Calculated properties

With r2SCAN+rVV10 with HSE06 band edges, we obtain for Fm-3m CaS(100) on Pm-3m BaSnO3(100), fit 3 a valence offset (film less substrate) of 0.949 eV and a conduction offset (film less substrate) of 1.76 eV.